Calculated properties

Rb2NaYBr6 [Fm-3m, No. 225] | HSE06 | theoretical band gap: 5.39 eV
Ba3BiAs [Pnma, No. 62] | HSE06 | theoretical band gap: 1.15 eV
Pb2CdO2Br2 [C2/m, No. 12] | DD-r2SCANH with spin-orbit coupling | theoretical band gap: 3.60 eV
Mg2SiS4 [I-4, No. 82] | HSE06 | theoretical band gap: 3.99 eV